Calculated properties

GFN1-xTB (tight binding) run on TaW3S8 (space group Imm2) finished: density of states N(E) averaged over approximately EF ± 0.4 eV = 0.350 states/eV per atom
EAM (force field) run on Ti6Ta2Mo (space group P-3) (remark: doubtful) finished: lowest optical phonon frequency at Γ (imaginary shown as negative) = 46.63 1/cm